DFT results

antiferrodistortive TiSrO3, molybdenum substitutional on titanium, charge 0, spin 1, about C4h symmetry, nucleus: Mo with 6 O at 1.96 to 2.02 Å, part of the defect and with the most spin / PBEsol on HSE06 geometries (remark: transition-metal guests' couplings missed their lab check; some of the distortion may be the host's own; the orbital term is left out, and may be large) / isotropic ⁹⁵Mo hyperfine coupling a 40.0 MHz / axial ⁹⁵Mo hyperfine coupling b (A∥ = a + 2b) -9.72 MHz
Nb2N (space group P-31m), Mn on Nb's site / RPBE on r²SCAN geometries (remark: not checked against measurements) / solution energy (against bulk Mn and bulk Nb) 1.45 eV
hydroxyl-terminated hexagonal La2O3(0001) with a surface OH density of 10.0 nm⁻², surface O atom (bonded to H and 2 La, and to Zr of the adsorbate; level with the adsorbate-free surface's top heavy atom) beside the adsorbed product of the step O-H* + O-Zr(NEtMe)3* → (O)2Zr(NEtMe)2* + HNEtMe (earlier: Zr(NEtMe)4 binds at O-H and loses NEtMe as HNEtMe), coverage 0.83 per nm² / r²SCAN on r²SCAN+rVV10 geometries (remark: one of several forms of this termination; the surface is metastable, as it has a lower form; the product may have lower forms; a little less sure, as it converged slowly) / Bader charge of O (with the core hole, counting its charge) -0.84 e
the first intermediate in the aqueous cleavage of the Sn-O bond of Sn(CH3)(OH)2-OSn(OH)2CH3 (a cluster model of a tin-oxo resist) by oxalic acid, 3 further explicit waters, etchant at 1 mol/L, a path on which the metal first binds the new group; at this point: with the bond whole and a new group other than water on the metal / ωB97M-V/SMD//B3LYP-D4 / Sn-O Wiberg bond order (bond to the leaving group) 0.40 / intrinsic atomic orbital charge on the leaving O -0.82 e
β-Si3N4(0001) surface with 6.0 OH/nm² and 6.0 NH/nm², one impact of a neutral 50 eV Ar atom, incident along the normal, on a line that passes 1.51 Å from H 1.1 Å above the top and 0.44 Å from H 0.5 Å above the top, slab at 0 K / r²SCAN molecular dynamics (remark: one trajectory, not a mean) / greatest depth of the Ar (below the host's highest atom, negative above it) 0.59 Å / closest approach of the projectile to any H atom 1.21 Å / closest approach of the projectile to any N atom 1.54 Å / closest approach of the projectile to any O atom 2.39 Å / closest approach of the projectile to any Si atom 1.95 Å / greatest recoil energy of any of the slab's Si atoms 6.07 eV
tin-doped Si3Ge (P-4m2) containing 1.9×10²⁰ cm⁻³ of substitutional Sn_Si (0.521% of that sublattice), ordered alloy, periodic array of neutral dopants, site beside 2 Si and 2 Ge, at the undoped r2SCAN lattice, site symmetry mm2, no spin-orbit coupling / TASK on r²SCAN geometries (remark: not checked against measurements; another form is close in energy, and other methods may prefer it) / band velocity relative to the undoped band's (corrected for the array's band folding, conduction band, at the level that one electron per dopant would reach) 1 / spectral weight kept by the unfolded band (conduction band, at the level that one electron per dopant would reach) 100 % / share of the band on Sn (conduction band, at the level that one electron per dopant would reach) 0.5 % / share of the band on the replaced atom before doping (conduction band, at the level that one electron per dopant would reach) 0.4 %
monoclinic HfO2 (space group P21/c, No. 14), tantalum interstitial defect, in its lowest form at each charge / HSE06 hybrid DFT (remark: the supercell may bias an open shell's anisotropy; not checked against measurements) / slope of the formation energy with tensile biaxial strain in the (001) plane (charge 0) -257 meV/% / slope of the formation energy with tensile strain under uniaxial stress along [100] (charge 0) -106 meV/%
amorphous In-Ga-Zn oxide (In:Ga:Zn = 1:4:1), O atom (bonded to 3 In and 1 Ga; 3.23 Å from the defect) at interstitial H (charge -1; as H on metal; nearest metals In at 1.9 Å, Ga at 1.9 Å, Zn at 2.6 Å, Ga at 2.8 Å and Zn at 3.1 Å) / r2SCAN meta-GGA (remark: such values missed their lab check; a learned potential made the glass; usually not the lowest form at this charge; includes a lasting rearrangement of the glass) / quadrupole coupling C_Q of ¹⁷O 2.08 MHz / field-gradient asymmetry η 0.27
AlTiN2 (space group I41/amd, No. 141), indium substitutional on aluminum, an ordered alloy / PBEsol on r²SCAN geometries (remark: not checked against measurements) / solution energy (against bulk In and bulk Al) 4.66 eV
surface reaction HCOOH(ad) → CHOH(ad) + O(ad) on ethylbenzene-modified Mo(321) (1.2 molecules nm⁻²), 1.67 nm² cell, PhEt: ethylbenzene / RPBE//rev-vdW-DF2 (remark: the clean surface's cell may differ in width) / energy of the transition state less that on the clean surface, both relative to the gas -0.36 eV
amorphous Ga-Zn oxide (Ga:Zn = 1:1), Zn atom (neighbours O at 2.07, 2.10, 2.10 and 2.27 Å; H at 1.66 Å; nearest metal Ga at 3.04 Å; 1.66 Å from the defect) at interstitial H (charge -1; as H on metal; nearest metals Zn at 1.7 Å, Zn at 1.7 Å, Ga at 3.1 Å, Ga at 3.2 Å and Ga at 3.4 Å) / r²SCAN ΔSCF (remark: not checked against measurements; a learned potential made the glass; usually not the lowest form at this charge; without the cell's charged background, about 0.2 eV higher per unit of positive charge) / core-level Zn 2p binding-energy shift (relative to its element's mean in the defect-free film) -0.40 eV
Si(110) covered with hydrogen except at the reacting site, band of the twist of GeH2 bonded to Ge and Si (one mode per cell) at the reacting site after the step Ge2H6(g) → Ge2H5* + H* (at two bonded surface atoms (bare Si and bare Si)), 1.3 nm² cell / DFT (PBEsol) (remark: not checked against measurements; the product may have lower forms; rough, from few k-points) / infrared intensity (per cell, summed over both in-plane directions) 17 km/mol